Simulation summary

According to DFT-LDA, Ca2ZrPbO6 [P4/mmm, No. 123] (remark: without LO-TO splitting) has a maximum zone-center phonon frequency (no LO-TO splitting) of 842 cm⁻¹.
At the DFT (PBEsol) level, Hf3Nb2Cr3N8 [Pm, No. 6] shows a ⟨d_NN⟩ (Hf site, 6-fold coordination) of 2.199 angstrom.
According to DFT-LDA, ScGe2SbTe5 [P3m1, No. 156] has a hole eff. mass (directional harmonic avg.) of 0.135 m_e.
According to HSE06 hybrid DFT, C [Fd-3m] has a calculated electronic band gap of 5.33 eV. In experiments on C (Fd-3m), the band gap is 5.4 eV (diamond, 298 K).